DFT results

| Crystal | Theory | d(B-Cl) for the reacting bond of reactant 1 [Å] | MBO(B–Cl) for the reacting bond in the first reactant | Hirshfeld partial charge on the B atom of the first reactant [e] | Reacting H-I bond distance in reactant 2 [Å] | Mayer bond order of the reacting H-I bond in the second reactant |
|---|---|---|---|---|---|---|
| gas-phase reaction BCl2I + HI → BClI2 + HCl | ωB97X-D3(BJ) | 1.73 | 1.35 | 0.11 | 1.61 | 0.99 |